amorphous Na<sub>2</sub>Si<sub>2</sub>O<sub>5</sub> with one added Ag atom, charge state q = 0, lowest-energy site per supercell, averaged over supercells / r²SCAN (remark: a learned potential made the glass) / Bader charge of Ag: 0.01 e / total spin magnetic moment: 1 μ_B
one Ag atom on free-standing pristine graphene, at 6% biaxial tension, as adsorbed / r²SCAN+rVV10 / Bader charge of Ag: 0.11 e / shortest silver–carbon distance: 2.44 angstrom
Ti<sub>2</sub>CN (I4<sub>1</sub>/amd, #141), substitutional Ag on the Ti site, ordered alloy / r²SCAN / Bader charge on Ag: 0.48 e / local magnetic moment on Ag: 0.0 μ_B / relaxation volume ΔV<sub>rel</sub>: 6.3 Å³ / closest Ag-C contact: 2.14 angstrom / closest Ag-N contact: 2.34 angstrom